Simulation summary

crystal & symmetry & system & theory & remark & result \\
\hline
α-Al$_{2}$O$_{3}$ & R$\bar{3}$c, rhombohedral & cobalt substituting for aluminum (Co$_\text{Al}$), net spin 3 μB at charge -1 and 2 μB at charge -2 & HISS & this method missed its lab check & trap level E$_{t}$ − E$_{v}$ (1−/2−) 7.39 eV; trap depth E$_{c}$ − E$_{t}$ (1−/2−) 2.05 eV \\
ferroelectric orthorhombic HfO$_{2}$ & - & lanthanum–carbon complex (La$_\text{Hf}$–C$_\text{O}$), in its lowest form at each charge & DD-r²SCAN & not checked against measurements & trap level E$_{t}$ − E$_{v}$ (0/1−) 3.74 eV; pressure coefficient of the (0/-1) transition level relative to the valence band maximum -1 meV/GPa; shift per unit pressure of the (0/-1) trap depth measured from the conduction band edge, E$_{C}$ − E$_{T}$ 12 meV/GPa \\